## bare CoSi2(111), ending in a Si-Co-Si trilayer, surface Co atom (bonded to 7 Si, and to W of the adsorbate; 0.7 Å below the adsorbate-free surface's top heavy atom) beside intact adsorbed WOCl4, coverage 0.91 per nm²
r²SCAN+rVV10 results
remark: partly dissociated, with a bond stretched by over 18%; at best metastable, as a reacted form is lower
shortest Co–Si bond length: 2.20 Å
largest bond length d(Co–Si): 2.32 Å
substrate–adsorbate bond distance d(Co–W): 2.72 Å